First-principles data

Si$_{0.5}$Ge$_{0.5}$(100) with OH on the Si atom and H on the Ge atom of every dimer, alternating sides along the row, band of the O-H stretch of weakly hydrogen-bonded OH bonded to Si (2 modes per cell) at the reacting site after the step O-H* + SiMe3(NMe2) → O-SiMe3* + HNMe2, supercell cross-section 1.2 nm² | r2SCAN+rVV10 (remark: one random arrangement of the alloy; the product may have lower forms) | d$_{avg}$ of the bonds involved in the stretching mode: 0.964 Å | Cartesian harmonic force constant k coupling the two atoms along their bond: 48.6 eV/Å² | H···C H-bond distance: 2.44 Å
the reaction WCl6(g) + 3 Al(CH3)3(g) → W(s) + 3 Al(CH3)Cl2(g) + 3 C2H6(g) | r2SCAN+rVV10//rev-vdW-DF2 (remark: this method missed its lab check, putting depositions too far uphill) | ΔE$_{el}$ for the reaction: -7.63 eV | free energy change of the reaction at 200 °C, 1 bar of each gas: -8.34 eV | free energy change of the reaction at 300 °C, 1 bar of each gas: -8.53 eV | free energy change of the reaction at 400 °C, 1 bar of each gas: -8.71 eV
amorphous gallium zinc oxide (Ga:Zn = 1:5 in atomic ratio) with interstitial oxygen, at a site where it rests at charge 0 as a peroxide ion, with O bonded to Ga at 1.93 Å, Zn at 2.03 Å, Zn at 2.18 Å, and O bonded to Zn at 2.07 Å, Ga at 2.25 Å | HSE06 (relaxed in HSE06) (remark: a learned potential made the glass; not checked against measurements, and a related check on crystals missed; one site in one model; includes a lasting rearrangement of the glass) | correlation energy U: -0.19 eV
bare (0001) face of beta-Si$_3$N$_4$, O atom (bonded to C; O-C 1.14 Å; one of 2 alike) of intact adsorbed dicobalt hexacarbonyl tert-butylacetylene, coverage = 0.67/nm2 | PBEsol ΔSCF on r2SCAN+rVV10 geometries (remark: not checked against measurements; the surface is metastable, as it has a lower form; partly dissociated, with a bond stretched by over 18%; at best metastable, as a reacted form is lower; a bond of the surface opens; less sure, as electrons probably drifted into a level that the hole pulls down) | core-level O 1s binding-energy shift (relative to O bonded to C in gaseous CCTBA): -0.66 eV
GaP, magnesium substitutional on gallium paired with interstitial hydrogen, charge -1, spin 1/2, about Cs symmetry, nucleus: Ga with 4 P at 2.34 to 2.37 Å and 1 H at 2.61 Å, 3.88 Å from the atom with the most spin, mean of 2 alike | PBEsol on HSE06 geometries (remark: this charge is never the stable one) | ∫(ρ↑ − ρ↓) dV over the atom's Voronoi cell: 0.012 electrons
antiparallel bilayer of GaSe-type AlS on GaS with its upper layer shifted 5/6 of the cell's long diagonal from AbbA AccA stacking, sites lettered from the bottom, anions in capitals, strained to a common lattice, AbbA BaaB is at 1/3 | r2SCAN+rVV10 (remark: not checked against measurements) | ΔE relative to AbbA BaaB stacking: 38.03 meV per unit cell | interlayer separation measured between the facing planes of atoms: 3.575 Å | electrostatic potential of the top vacuum region relative to the bottom one: 16.5 mV
H diffusion along the coincidence interface of Cu(111) with N-terminated wurtzite AlN(000-1), 13:9 heterointerface supercell, azimuthal angle 13.9°, misfit strain of -2.2% and -2.2% accommodated in AlN | r2SCAN (remark: this method missed its lab check; an idealized interface; some host atoms leave their sites in the lowest form; the cell's two interfaces act on each other across the thin layer) | H interstitial migration barrier along [$\bar{1}$01]: 0.93 eV | H interstitial migration barrier along [1$\bar{2}$1]: 0.93 eV
the reaction Ni(tmeda)Cl2* → Ni(tmeda)Cl* + Cl* on Ni/Si-terminated NiSi(111) precovered with 3.9 I per nm², 1.54 nm² cell, tmeda: tetramethylethylenediamine | RPBE//rev-vdW-DF2 (remark: may be bound too weakly, as this method favours another spin; the reactant is unbound in this method, so this means little) | activation energy (E$_a$) relative to the adsorbed reactant state: 0.26 eV
Si(100)-(2×1), with one OH and one H on each dimer, and every OH on the same side of the row, Cl atom (bonded to Si of the surface) of reacted GeCl4 (split into Cl3Ge (on Si) and Cl (on Si)), coverage 0.85 per nm² | HSE06 ΔSCF on r2SCAN+rVV10 geometries (remark: its lab check passed, but had no case like this; the surface is metastable, as it has a lower form; includes a rearrangement of the slab; other products may be lower) | E$_B$(Cl 2p3/2) (adsorbate-free surface E$_{vac}$ = 0, calibrated to one experimental line): 203.70 eV
intermediate of the gas-phase reaction Ru(C2H5)Cp(CO)2 + C6H5OH → Ru(OC6H5)Cp(CO)2 + C2H6, singlet, whose only reacting bonds are the old Ru-C and the new H-C, off the path; second reactant: a molecular model of a phenolic hydroxyl; surface modeled: an oxidised carbon mask, or a resist | ωB97X-D3(BJ) | entropy change from the isolated reactants at 298 K and 1 bar: -177.9 J/(mol K) | Ru–H bond length (additional bond between the reactants): 1.84 Å | Mayer bond index of the additional Ru–H bond joining the two reactants: 0.23 | overall charge on the first reactant's atoms by Hirshfeld (stockholder) partitioning: 0.65 e
HfO$_4$Zr in Pc, interstitial nitrogen, total magnetic moment 0 μB for q = +3 and 1 μB for q = +2, metastable configuration at q = +2 | HSE06 (remark: the carrier changes its orbital on the way; one vibration describes it poorly; from an extrapolated curve; such barriers missed their lab check, and real ones can be far lower) | ΔE$_b$ for electron capture, q = +3 (classical, from potential energy curves along the configuration coordinate): 0.05 eV
molybdenite (MoS$_2$) in P6$_3$/mmc, rhenium substitutional on molybdenum paired with a sulfur-site vacancy, 2H polytype, at the measured lattice, charge +1, atom: S with 1 Re at 2.37 Å and 2 Mo at 2.40 to 2.41 Å, 2.4 Å from the defect | r2SCAN ΔSCF (remark: such values missed their lab check, which had only other elements) | initial-state contribution to the S 2p core-level shift relative to the perfect crystal: 0.71 eV